{"formula": "Ge1 Ni2 Si1", "sg": "P2₁/m", "xc": "LDA", "lattice constant a [Å]": 5.133, "lattice constant b [Å]": 3.386, "lattice constant c [Å]": 5.594, "density [g/cm³]": 7.450, "mean distance to the nearest neighbour [Å]": 2.269, "β of the conventional cell [°]": 90.06}
{"formula": "aluminum oxide Al₂O₃", "sg": "R3m", "case": "N incorporated on the O sublattice (site 2 of 3), 1 in 21", "xc": "PBEsol", "lattice constant a [Å]": 3.021, "lattice constant c [Å]": 17.36, "mean distance from the doped site to its 4 nearest neighbours [Å]": 2.032, "change in volume per atom [%]": 0.827}
{"formula": "InGaAl2Sb4", "sg": "P222", "xc": "r2SCAN", "lattice constant a [Å]": 3.193, "lattice constant b [Å]": 7.801, "lattice constant c [Å]": 7.889}
{"formula": "gallium nitride GaN", "sg": "Cmc2₁", "case": "Al incorporated on the Ga sublattice, under +1.2% of biaxial strain in the (11-20) plane, 1 in 16", "xc": "LDA", "lattice constant a [Å]": 3.124, "lattice constant b [Å]": 5.531, "lattice constant c [Å]": 5.206, "mean distance from the doped site to its 4 nearest neighbours [Å]": 1.898, "change in volume per atom [%]": -0.269}